DFT results

[DFT (LDA)] Co2Ni2Cu3 (space group Imm2, No. 44), under 16 GPa pressure: net magnetization = 0.54 μB/atom
[DFT-PBEsol] Ru2CoPt4Cu (space group P4/mmm, No. 123): net magnetization = 0.47 μB/atom
[DFT (LDA)] Ti3Ta2AlC2 (space group P3m1, No. 156), lattice fixed to that of Zr3Ta2AlC2: net magnetization = 0.00 μB/atom
[v2-sregTM] RhCo2Ni9 (space group P4/mmm, No. 123): net magnetization = 0.86 μB/atom